The band of the Si-O stretch of O bonded to Hf and Si (mixed with the antisymmetric Hf-O stretch of O bonded to Hf and Si; the lower in wavenumber of 2 such; one mode per cell) at the reacting site before the step (O)2HfCl2* + H2O → (O)2HfCl(OH)* + HCl (earlier: HfCl4 binds at O-H and loses Cl as HCl, then the grafted group loses Cl as HCl to another O-H) on amorphous SiO2 surface model (OH coverage = 4.1 nm⁻²) (cell area 1.5 nm²) was studied in rev-vdW-DF2 (remark: such values missed their lab check in r2SCAN+rVV10; one small patch, and a learned potential made the glass), where its vibrational frequency in the harmonic approximation equals 981 cm-1.